Q: What does rev-vdW-DF2 give for a parallel bilayer of boron phosphide on WS2 in AbA Ca stacking (stacking notation starts at the bottom, capitals mark anions, common in-plane lattice imposed on the layers) (remark: not checked against measurements; sensitive to the choice of valence shells)?
A: The energy relative to AbA Bc stacking is 41.08 meV per unit cell and the interlayer spacing d (between the facing atomic planes) is 3.554 Å.